DFT results

1. BaAuGe [P63/mmc], neutral Au-on-Ge antisite, 24-atom cell, from the pure elements: MACE-MPA-0 (machine-learned potential) formation energy -0.1 eV